HSE06 on r2SCAN+rVV10 geometries gives wurtzite AlN with B on 16.7% of the cation sites ((0001) film at -2% biaxial strain, one quasi-random Al40B8N48 cell, uniform polarization reversal through the layered hexagonal structure) a computed energy band gap (at the transition state) of 4.5 eV.

HSE06 on r2SCAN+rVV10 geometries gives wurtzite Al0.67Sc0.33N with La on 12.5% of the cation sites (stress-free, one quasi-random Al26Sc16La6N48 cell) (remark: this method missed its lab check) a computed energy band gap (counting any defect levels) of 3.6 eV.

HSE06 on r2SCAN+rVV10 geometries predicts that Pca2₁ Hf₀.₅Zr₀.₅O₂ with 25% Ti on the cation sites (zero stress, one Hf₁₂Zr₁₂Ti₈O₆₄ special quasirandom structure (SQS)) (remark: not checked against measurements) has a computed energy band gap (counting any defect levels) of 4.3 eV.

r²SCAN predicts that HfO₂ in the tetragonal P42/nmc phase with 6.25% cerium substitution on the cation sublattice (coherent with the (111) plane of the polar phase at +1% biaxial strain, in its own most stable orientation, one SQS supercell (Hf₃₀Ce₂O₆₄)) (remark: not checked against measurements; the tetragonal cell is distorted, and is tetragonal only on average) has a computed energy band gap (counting any defect levels) of 2.4 eV.

HSE06 on r2SCAN+rVV10 geometries gives Co-doped polar orthorhombic HfO₂ (Pca2₁) with Co on 6.25% of cation sites and charge-compensating vacancies on 3.12% of O sites (stress-free, single Hf₃₀Co₂O₆₂ special quasirandom structure, collective polarization reversal through the Pbcm intermediate with oxygen crossing the cation planes) a computed energy band gap (at the transition state) of 4.1 eV.

LDA gives P42/nmc tetragonal HfO₂, Y on 6.25% of cation sites, compensating O vacancies on 1.56% of O sites (coherent with the (001) plane of the polar phase at +2% biaxial strain, in its own most stable orientation, one SQS supercell (Hf₃₀Y₂O₆₃)) (remark: not checked against measurements; the tetragonal cell is distorted, and is tetragonal only on average) a computed energy band gap (counting any defect levels) of 4.2 eV.

HSE06 on r2SCAN+rVV10 geometries predicts that IL-type (ilmenite) NdScO₃ (fully optimized at 0 GPa, R-3 space group) (remark: not checked against measurements; the ilmenite-type cell's phonons weren't tested; 4f levels left out) has a computed energy band gap of 5.6 eV.

HSE06 on r2SCAN+rVV10 geometries gives the 180° domain boundary on (11-20) in wurtzite ZnS (armchair inversion domain wall, biaxial strain of -4% normal to the polar axis) (remark: not checked against measurements; small changes of the gap are unreliable) a computed energy band gap (of a single domain, on the supercell's k-mesh) of 3.3 eV, a computed energy band gap (with the walls, on the supercell's k-mesh) of 3.4 eV, a VBM position relative to the single-domain VBM of 0.00 eV and a CBO relative to a single domain of 0.09 eV.

r²SCAN gives rock-salt Al₀.₇₅Sc₀.₂₅N with 12.5% Si substitution and 4.17% compensating cation vacancies (both per cation site) (zero stress, one Al₂₈Sc₁₂Si₆N₄₈ special quasirandom structure (SQS)) (remark: the same calculation in HSE06 missed its lab check) a computed energy band gap (counting any defect levels) of 2.0 eV.

PBEsol predicts that zinc blende Al0.67Sc0.33N with compensating vacancies on 4.17% of the cation sites and compensating vacancies on 4.17% of the N sites (stress-free, one quasi-random Al30Sc16N46 cell) (remark: the same calculation in HSE06 missed its lab check) has a computed energy band gap (counting any defect levels) of 1.4 eV.

HSE06 on r2SCAN+rVV10 geometries predicts that P42/nmc-phase ZrO₂ with 12.5% Ge on the cation sublattice, dopants filling neighbouring cation planes one by one, the planes normal to the c axis of the polar phase (Zr₂₈Ge₄O₆₄ supercell, zero stress) (remark: not checked against measurements) has a computed energy band gap (counting any defect levels) of 5.8 eV.

HSE06 on r2SCAN+rVV10 geometries gives antipolar orthorhombic (Pbca) ZrO2 with Ge on 6.25% of the cation sites (clamped to the polar phase's (001) plane at -1% biaxial strain, in its own lowest orientation, one quasi-random Zr30Ge2O64 cell) (remark: not checked against measurements) a computed energy band gap (counting any defect levels) of 5.0 eV.

LDA predicts that cation-codoped polar orthorhombic HfO₂ containing Lu (6.25% of cation sites) and Nb (6.25% of cation sites) (zero stress, one Hf₂₈Lu₂Nb₂O₆₄ special quasirandom structure (SQS)) (remark: not checked against measurements) has a computed energy band gap (counting any defect levels) of 3.1 eV.

HSE06 gives monoclinic (P21/c) ZrO2 with K on 6.25% of the cation sites and compensating vacancies on 4.69% of the O sites (stress-free, one quasi-random Zr30K2O61 cell) (remark: not checked against measurements) a computed energy band gap (counting any defect levels) of 5.0 eV.

HSE06 on r2SCAN+rVV10 geometries predicts that Ga-doped polar orthorhombic Hf₀.₅Zr₀.₅O₂ (Pca2₁) with Ga on 6.25% of cation sites and charge-compensating vacancies on 1.56% of O sites ((001) film, equibiaxial strain -2%, one SQS realization (Hf₁₅Zr₁₅Ga₂O₆₃), lowest unconstrained path found for polarization switching in 32 f.u.) has a computed energy band gap (at the transition state) of 5.2 eV.

optB86b-vdW gives 3R-stacked bilayer MoS₂ (AbA BcB) (at 4 GPa vertical pressure, sites listed from the bottom up, capitals for anions) (remark: not checked against measurements) a computed energy band gap of 0.9 eV.

HSE06 on r2SCAN+rVV10 geometries predicts that Mg-doped polar orthorhombic HfO₂ (Pca2₁) with Mg on 3.12% of cation sites and charge-compensating vacancies on 1.56% of O sites ((111) film, +1% biaxial strain, Hf₃₁MgO₆₃ SQS cell, homogeneous polarization switching via Pbcm with O crossing the cation planes) has a computed energy band gap (at the transition state) of 5.1 eV.

r2SCAN+rVV10 gives 3R-stacked bilayer MoSe₂ (AbA BcB) (at 4 GPa vertical pressure, sites listed from the bottom up, capitals for anions) (remark: not checked against measurements) a computed energy band gap of 1.0 eV.

HSE06 on r2SCAN+rVV10 geometries gives monoclinic P21/c ZrO₂ (coherent with the (101) plane of the polar phase at +2% biaxial strain, in its own most stable orientation) (remark: not checked against measurements) a computed energy band gap of 5.6 eV.

HSE06 on r2SCAN+rVV10 geometries gives Ca-doped polar orthorhombic Hf₀.₅Zr₀.₅O₂ (Pca2₁) with Ca on 3.12% of cation sites and charge-compensating vacancies on 1.56% of O sites (coherent with the (111) plane of the polar phase at -2% biaxial strain, in its own most stable orientation, one SQS supercell (Zr₁₆Hf₁₅CaO₆₃)) (remark: not checked against measurements) a computed energy band gap (counting any defect levels) of 5.2 eV.

r²SCAN predicts that wurtzite AlN with Be on 25% of the cation sites and Ti on 25% of the cation sites (stress-free, one quasi-random Al24Be12Ti12N48 cell) (remark: the same calculation in HSE06 missed its lab check) has a computed energy band gap (counting any defect levels) of 2.1 eV.

HSE06 on r2SCAN+rVV10 geometries predicts that GaN (wurtzite), Sc content 25% of cation sites ((0001) film, in-plane biaxial strain -1%, a single quasi-random Ga₃₆Sc₁₂N₄₈ configuration) (remark: this method missed its lab check) has a computed energy band gap (counting any defect levels) of 3.8 eV.

PBEsol predicts that tetragonal (P42/nmc) ZrO2 with S on 6.25% of the anion sites (Zr₃₂O₆₀S₄ supercell, zero stress) (remark: not checked against measurements; the tetragonal cell is distorted, and is tetragonal only on average) has a computed energy band gap (counting any defect levels) of 2.6 eV.

HSE06 on r2SCAN+rVV10 geometries predicts that magnesium and zirconium co-doped GaN, rocksalt phase, at 16.7% and 16.7% of the cation sites, respectively (zero stress, one Ga₃₂Mg₈Zr₈N₄₈ special quasirandom structure (SQS)) (remark: this method missed its lab check) has a computed energy band gap (counting any defect levels) of 3.1 eV.

HSE06 on r2SCAN+rVV10 geometries predicts that AlN (wurtzite), Sc content 8.33% of cation sites ((0001) film, in-plane biaxial strain -3%, a single quasi-random Al₄₄Sc₄N₄₈ configuration) (remark: this method missed its lab check) has a computed energy band gap (counting any defect levels) of 5.8 eV.

HSE06 on r2SCAN+rVV10 geometries gives P42/nmc tetragonal HfO₂:(Nb,N), Nb on 3.12% of cation sites, N on 1.56% of anion sites (zero stress, one Hf₃₁NbO₆₃N special quasirandom structure (SQS)) (remark: not checked against measurements) a computed energy band gap (counting any defect levels) of 4.9 eV.

HSE06 on r2SCAN+rVV10 geometries predicts that oxygen-deficient antipolar Pbca Hf₀.₅Zr₀.₅O₂ with cation fractions of 12.5% Al and 6.25% Ge compensated by vacancies at 3.12% of the oxygen positions (zero stress, one Hf₁₃Zr₁₃Al₄Ge₂O₆₂ special quasirandom structure (SQS)) (remark: not checked against measurements) has a computed energy band gap (counting any defect levels) of 5.0 eV.

r²SCAN gives wurtzite-type AlN with calcium substituted on 12.5% and hafnium on 12.5% of the cation sites (zero stress, one Al₃₆Ca₆Hf₆N₄₈ special quasirandom structure (SQS)) (remark: the same calculation in HSE06 missed its lab check) a computed energy band gap (counting any defect levels) of 2.1 eV.

HSE06 on r2SCAN+rVV10 geometries gives cation-codoped polar orthorhombic ZrO₂ containing La (6.25% of cation sites) and Nb (6.25% of cation sites) (stress-free cell, one SQS of composition Zr₂₈La₂Nb₂O₆₄, uniform +P to -P reversal, polar ↔ spacer layers) a computed energy band gap (at the transition state) of 4.7 eV.

HSE06 on r2SCAN+rVV10 geometries predicts that Hf₀.₅Zr₀.₅O₂ with the monoclinic P21/c structure, Mn acceptors on 3.12% of the cation sublattice, O-site vacancies (1.56%) providing charge compensation (zero stress, one Zr₁₆Hf₁₅MnO₆₃ special quasirandom structure (SQS)) (remark: not checked against measurements) has a computed energy band gap (counting any defect levels) of 3.9 eV.

HSE06 on r2SCAN+rVV10 geometries gives AlN (wurtzite), B content 8.33% of cation sites (zero external stress, single Al₄₄B₄N₄₈ SQS cell, concerted ferroelectric switching via layered hexagonal geometry) a computed energy band gap (at the transition state) of 4.4 eV.

HSE06 predicts that HfO₂:Zr in the polar orthorhombic phase at 25% cation substitution, the dopants filling adjacent (010) cation planes in turn (Hf₂₄Zr₈O₆₄ supercell, zero stress) has a computed energy band gap (counting any defect levels) of 5.8 eV.